Computed values

compound & symmetry & functional & remark & formation energy [eV/atom] \\
\hline
RuPtPd2Si4 & Pm, monoclinic & BLYP & - & -0.43 \\
PdRuSi2 & Pmc21, orthorhombic & r²SCAN & doubtful: it includes the strain energy of another functional's geometry & -0.61 \\